Within mBEEF, RbSr3ZnPAs2 (space group Pmm2) is found to have an energy of formation of -0.8 eV per atom.
Ti2Al2CN (space group Imm2) was studied in r2SCAN meta-GGA, where its volume equals 12 Å³ per atom.
Within TPSS, tetragonal BeHg2MgTe4 (space group P-4m2, No. 115) is found to have a calculated band gap of 0.8 eV.
Within optB88-vdW, monoclinic RuTa5 (space group C2/m, No. 12) (under uniaxial strain of +3% in the [010] direction) is found to have a calculated band gap of 0.0 eV.